First-principles data

[r2SCAN] IGZO (space group #10), W(In)–Zn(Ga) center, ordered cations, ground-state configuration in each charge state (remark: its two charges lie on unlike sites or axes; one charge would lose its carrier to a band; not checked against measurements): (+/0) thermodynamic transition level above the valence band edge = 2.06 eV, dε(+1/0)/dP, referenced to the VBM = -19 meV/GPa, pressure coefficient of EC − ε(+1/0) = 39 meV/GPa
[r2SCAN+rVV10] HfCp(NMe2)3 adsorbed on amorphous SiO2 with 2.1 OSiMe3 and 2.1 OH per nm², coverage 0.69 per nm², intact (remark: not checked against measurements; one small patch, and a learned potential made the glass; the surface is metastable, as it has a lower form): E_slab+ads − E_slab − E_ads,free = -0.81 eV
[HSE06] diamond cubic silicon (space group #227), Cu(Si), charge +1, spin 1, about C3v symmetry, nucleus: Si with 4 Si at 2.35 to 2.36 Å, 5.94 Å from the atom with the most spin, mean of 6 alike (remark: the ground state is unsure; the isotropic part lacks core polarization): isotropic HFCC of ²⁹Si = -6.39 MHz, axial component b of the ²⁹Si hyperfine tensor (A∥ = a + 2b) = -2.32 MHz
[transition-state theory on rev-vdW-DF2//r2SCAN+rVV10] amorphous HfO2 with 6.7 OH per nm², reaction MoCl5 → MoCl4* + Cl* at a full inhibitor layer of butylphosphonic acid (bound by BuPO3H2 + OH* → PC4H10O3* + H2O; 3.3 per nm²), 1.19 nm² cell, gas at 10 Pa (remark: not checked against measurements; an unconfirmed saddle; one patch of a glass that a learned potential made; with estimated vibrations): log10 k_fwd (k_fwd in s⁻¹, adsorbed reactant) at 400 °C = 2.0
[rev-vdW-DF2] CHCCCH adsorbed on Ru(10-15) (remark: this method missed its lab check on binding energies): adsorption free energy in the harmonic approximation at 200 °C and 10 Pa = -3.64 eV, adsorption free energy in the harmonic approximation at 300 °C and 10 Pa = -3.36 eV, adsorption free energy in the harmonic approximation at 400 °C and 10 Pa = -3.08 eV
[r2SCAN] Nb at the Σ5 (210)[001] symmetric tilt grain boundary in bcc Mo, one solute atom per 0.89 nm² (remark: only its sign was checked against measurements): free-surface minus interface segregation energy per solute atom (Rice-Wang, negative = embrittling), with the solute at its as-cleaved surface site = 0.06 eV, areal change in separation energy caused by the solute, with no solute rearrangement to other sites on the fracture surface = 0.01 J m⁻²